[PBE] Na2CO3 in C2/m, -0.75% biaxial strain in the (001) plane: lowest zone-centre optic mode frequency (negative when imaginary) = -81.05 cm-1, mean high-frequency relative permittivity = 2.327, long-wavelength index of refraction (isotropic average) = 1.526; vs experiment: unstrained Na2CO3 (C2/m): refractive index = 1.535 (powder)
[PBE] InHgO in Cmme, at 9 GPa: density of states within about 0.2 eV of the Fermi energy = 0.359 states/eV per atom
[MACE-MPA-0 (machine-learned potential)] CoAgNi in P3m1: average volume per atom = 13.4 Å3/atom
[PBE] Fe2Pt3Mn3 in P-4m2 (remark: not the ground state): average volume per atom = 14.3 Å3/atom